- amorphous InGaZnO4, O atom (neighbours Zn at 2.02 Å (which has 5 O), In at 2.22 Å (6 O), In at 2.24 Å (6 O), In at 2.32 Å (6 O); 2.56 Å from the defect) at interstitial H (charge -1; as H on metal; nearest metals Ga at 1.6 Å, In at 2.5 Å, In at 2.8 Å, In at 3.1 Å and Ga at 3.2 Å): LAK on r2SCAN geometries (remark: such values missed their lab check; a learned potential made the glass; usually not the lowest form at this charge) ¹⁷O NMR quadrupolar coupling parameter C_Q -1.66 MHz, quadrupolar asymmetry 0.80